Within PBE+D3(BJ), TaMoSe$_4$ in Pmmn, No. 59 is found to have a formation energy of -0.73 eV atom⁻¹.